First-principles data

Q: What does r²SCAN give for Li2AgF6 (P42/mnm)?
A: The shear modulus is 18 GPa and the Young's modulus is 49 GPa.

Task: estimate the r2SCAN+D4 result for Bi6Po2Te4Se3 (P-3m1).
Answer: shear modulus 18 GPa and Young's modulus 44 GPa

Task: estimate the r2SCAN+rVV10 result for RaTe3 (P42/ncm).
Answer: shear modulus 11 GPa and Young's modulus 29 GPa

Q: What does r²SCAN give for Cd4MnFe4Al6S20 (R-3m)?
A: The shear modulus is 33 GPa and the Young's modulus is 86 GPa.

Task: estimate the r2SCAN+U result for Mg6Mo2O9 (C2/m).
Answer: shear modulus 112 GPa and Young's modulus 272 GPa

Q: What does r²SCAN give for Zr2Ir2SbAs (P-4m2)?
A: The shear modulus is 72 GPa and the Young's modulus is 189 GPa.

Q: What does r²SCAN give for Cu20Zn3Be7O40 (P3m1)?
A: The shear modulus is 91 GPa and the Young's modulus is 236 GPa.

Q: What does r²SCAN give for NaTa3O5F (Immm)?
A: The shear modulus is 93 GPa and the Young's modulus is 237 GPa.

Task: estimate the r2SCAN+rVV10 result for Cd3In2S6 (R3).
Answer: shear modulus 15 GPa and Young's modulus 39 GPa

Task: estimate the r²SCAN result for Cs2TeI4Cl2 (C2/m).
Answer: shear modulus 4.8 GPa and Young's modulus 12.2 GPa

Q: What does r²SCAN give for V6SiN7 (R-3m)?
A: The shear modulus is 241 GPa and the Young's modulus is 584 GPa.

Task: estimate the r2SCAN+rVV10 result for Rb2PdCr2Te4 (Fddd).
Answer: shear modulus 7 GPa and Young's modulus 19 GPa

Q: What does r2SCAN+rVV10 give for Mo5O14F2 (Cm)?
A: The shear modulus is 46 GPa and the Young's modulus is 110 GPa.

Q: What does r²SCAN give for ThMn3Ni2 (P6/mmm)?
A: The shear modulus is 49 GPa and the Young's modulus is 128 GPa.

Task: estimate the r²SCAN result for V4MnFe3 (Im-3m).
Answer: shear modulus 97 GPa and Young's modulus 227 GPa

Q: What does r2SCAN+U give for LiNi5CoO8 (Immm)?
A: The shear modulus is 89 GPa and the Young's modulus is 229 GPa.

Q: What does r2SCAN+rVV10 give for BiSb (C2/m)?
A: The shear modulus is 13 GPa and the Young's modulus is 33 GPa.

Task: estimate the r²SCAN result for LiLaGe (F-43m) (no spin).
Answer: shear modulus 27.1 GPa and Young's modulus 69.8 GPa

Q: What does r2SCAN+U give for NbV7O8 (C2/m)?
A: The shear modulus is 104 GPa and the Young's modulus is 262 GPa.

Task: estimate the r²SCAN result for Ca2ScOsO6 (P21/c).
Answer: shear modulus 90 GPa and Young's modulus 230 GPa

Q: What does r2SCAN+U give for ZnMn3O4 (I-42m)?
A: The shear modulus is 29 GPa and the Young's modulus is 80 GPa.

As measured, Al2SiO5 (sillimanite, Pnma) has a shear modulus of 92.9 GPa and a Young's modulus of 236 GPa (single crystal, isotropic average).
Q: What does r²SCAN give for Al2SiO5 (C2/c)?
A: The shear modulus is 111 GPa and the Young's modulus is 278 GPa.

Q: What does r2SCAN+rVV10 give for tetragonal SnO?
A: The shear modulus is 30 GPa and the Young's modulus is 74 GPa.

Q: What does r2SCAN+rVV10 give for LiAl(SO3)2·10H2O (P1)?
A: The shear modulus is 17 GPa and the Young's modulus is 43 GPa.